amorphous SiO2 with 4.1 OH per nm², surface O atom (bonded to Si, and to Al of the adsorbate; 0.4 Å below the adsorbate-free surface's top heavy atom; one of 3 alike) beside the adsorbed product of the step O-H* + (O)2AlCl* → (O)3Al* + HCl (earlier: AlCl3 monomer binds at O-H and loses Cl as HCl, then the grafted group loses Cl as HCl to another O-H), coverage 0.69 per nm²
functional: r2SCAN+rVV10
remark: one small patch, and a learned potential made the glass; the surface is metastable, as it has a lower form; the product may have lower forms
O-Si bond distance: 1.62 angstrom
O–Al bond length to the adsorbate: 1.75 angstrom